DFT results

Co4GaGe3 (R3) by r2SCAN+DMFT at 600 K with a fixed double counting, paramagnetic, with an assumed rate for phonons (remark: with mostly assumed scattering) → DMFT thermopower in the paramagnetic state at 600 K 4 μV K⁻¹
tetragonal Fe₃Co (P4/mmm), double counting: fixed, kelvin: 600 by r2SCAN+DMFT at 600 K with a fixed double counting, paramagnetic, with an assumed rate for phonons → DMFT thermopower in the paramagnetic state at 600 K -1 μV K⁻¹
bcc Fe, double counting: fixed, bands: r2scan, kelvin: 600 by r2SCAN+DMFT at 600 K with a fixed double counting, paramagnetic, with an assumed rate for phonons → DMFT thermopower in the paramagnetic state at 600 K 0.0 μV K⁻¹